Computed values

When cubic perovskite BaNbO₃ (uniaxially strained by +1.5% along [110], zero transverse strain) is calculated with DFT-PBE, the density of states within about 0.2 eV of the Fermi level is 0.264 states/eV per atom, the energy relative to the unstrained cell is 2.725 meV/atom and the uniaxial stress, positive in tension is 4.043 GPa.

When ordered Na₀.₅Li₀.₅MnTe₂ (Pm) is calculated with DFT-PBE (remark: doubtful: the average over energy may be far from the value at the Fermi level itself, and can even change the other way), the density of states within about 0.2 eV of the Fermi level is 0.445 states/eV per atom.

When ZrAl3-type Pd₃Tl (I4/mmm) (+0.5% (110) biaxial strain) is calculated with DFT (LDA) (remark: doubtful), the density of states within about 0.2 eV of the Fermi level is 0.331 states/eV per atom.

We ran DFT-PBEsol on a sheet of IrAsI (-1.5% biaxial strain in its plane) and found that its density of states within about 0.2 eV of the Fermi level is 0.848 states/eV per atom.

When TiNbSe₄ (P-6m2) is calculated with DFT-PBE, the density of states within about 0.2 eV of the Fermi level is 0.702 states/eV per atom.

When ZrTiNbN₃ (P3m1) is calculated with DFT (LDA), the density of states within about 0.2 eV of the Fermi level is 0.397 states/eV per atom.

We ran DFT-PBEsol on Ti₃V₂N₅ (R-3m) (remark: doubtful) and found that its density of states within about 0.2 eV of the Fermi level is 0.495 states/eV per atom.

We ran DFT-PBE on NiPtAu₂ (P-6m2) (with the lattice vectors of PdPtAu₂) and found that its density of states within about 0.2 eV of the Fermi level is 1.083 states/eV per atom, its mean Fermi velocity is 3.310 10⁵ m/s, its spin polarisation near the Fermi level is -57.19 % and its largest spin moment on one atom is 0.501 μB.

When Cu3GaN (Pm-3m) (at 2.5 GPa) is calculated with r²SCAN+SOC, the density of states within about 0.2 eV of the Fermi level is 0.359 states/eV per atom.

When a sheet of WSnS3Se is calculated with DFT-r2SCAN, the density of states within about 0.2 eV of the Fermi level is 0.266 states/eV per atom.

We ran PW91 on LaPt4In (F-43m) and found that its density of states within about 0.2 eV of the Fermi level is 0.457 states/eV per atom.

When TiWN (P3m1) (uniaxial strain ε = -1.5% along [0001]) is calculated with DFT-PBE, the density of states within about 0.2 eV of the Fermi level is 0.404 states/eV per atom, the mean Fermi velocity is 5.276 10⁵ m/s, the energy relative to the unstrained cell is 2.966 meV/atom and the uniaxial stress, positive in tension is -5.148 GPa.

We ran DFT-PBE on TaRu₃ (P6₃/mmc) and found that its density of states within about 0.2 eV of the Fermi level is 1.284 states/eV per atom and its energy relative to the Pm-3m structure is 8.12 meV/atom.

When ScGaAl₂P₄ (P4/mmm) (+1% (001) biaxial strain) is calculated with DFT-r2SCAN, the density of states within about 0.2 eV of the Fermi level is 0.254 states/eV per atom and the mean in-plane stress, positive in tension is 1.906 GPa.

We ran PBE+rVV10L on Pd₃Ni₃GeSi₂ (P-6) (+1% (0001) biaxial strain) and found that its density of states within about 0.2 eV of the Fermi level is 0.266 states/eV per atom.

When PtPdGe2 (Pmc21) is calculated with rSCAN, the density of states within about 0.2 eV of the Fermi level is 0.264 states/eV per atom.

We ran DFT-PBE on Hf₄CdSnC₂ (P-6m2) and found that its density of states within about 0.2 eV of the Fermi level is 0.338 states/eV per atom.

When Ti5Nb (Pmmm) is calculated with optB88-vdW (remark: doubtful: it relaxed to a cell whose proportions differ from the given one's by over 8%), the density of states within about 0.2 eV of the Fermi level is 1.865 states/eV per atom.

When a sheet of SnSeTe is calculated with DFT-PBEsol, the density of states within about 0.2 eV of the Fermi level is 0.617 states/eV per atom.

When Cd₂SnS₂Se (Imm2) (with the lattice vectors of Zn₂SnS₂Se) is calculated with DFT (LDA), the density of states within about 0.2 eV of the Fermi level is 0.176 states/eV per atom.

When PdAu₂Ag₂Sb (P-4m2) is calculated with DFT (LDA), the density of states within about 0.2 eV of the Fermi level is 0.413 states/eV per atom.

When Sn₂C (Imma) (with the lattice vectors of Ge₂C) is calculated with DFT-PBEsol, the density of states within about 0.2 eV of the Fermi level is 0.393 states/eV per atom.

When ordered Si₀.₅Sn₀.₅ (Pmma) is calculated with DFT-PBEsol (remark: doubtful: the k-mesh, or the interpolation on it, may be too coarse), the density of states within about 0.2 eV of the Fermi level is 0.386 states/eV per atom and the mean Fermi velocity is 10.12 10⁵ m/s.

We ran DFT-PBE on W₂ZrC₃ (P-3m1) and found that its density of states within about 0.2 eV of the Fermi level is 0.460 states/eV per atom.

When hcp Cs is calculated with PBE+D4, the density of states within about 0.2 eV of the Fermi level is 1.249 states/eV per atom and the mean Fermi velocity is 5.365 10⁵ m/s.

We ran DFT (LDA) on Sr2BiNbO6 (P4/mmm) and found that its density of states within about 0.2 eV of the Fermi level is 0.128 states/eV per atom.

We ran DFT-PBEsol on AlB2-type MoB₂ and found that its density of states within about 0.2 eV of the Fermi level is 0.482 states/eV per atom and its mean Fermi velocity is 6.590 10⁵ m/s.

When RuIr (P-6m2) is calculated with DFT-PBE (remark: doubtful), the density of states within about 0.2 eV of the Fermi level is 0.965 states/eV per atom.

We ran SCAN on HfTaSi₄ (F222) and found that its density of states within about 0.2 eV of the Fermi level is 0.204 states/eV per atom.

When BaCrSb₂ (I4/mmm) (uniaxially strained by +1.6% along [001], zero transverse strain) is calculated with DFT-PBEsol, the density of states within about 0.2 eV of the Fermi level is 0.727 states/eV per atom, the largest spin moment on one atom is 3.119 μB, the energy relative to the unstrained cell is 1.294 meV/atom and the uniaxial stress, positive in tension is 0.990 GPa.

When Ag₃Zn₃Ge₂ (Pmm2) (+1.6% (001) biaxial strain) is calculated with DFT-PBE, the density of states within about 0.2 eV of the Fermi level is 0.363 states/eV per atom and the mean in-plane stress, positive in tension is 0.845 GPa.

When HfTiC (R3m) (+1.5% biaxial strain in the (10-10) plane) is calculated with optB86b-vdW, the density of states within about 0.2 eV of the Fermi level is 0.614 states/eV per atom and the mean Fermi velocity is 3.093 10⁵ m/s.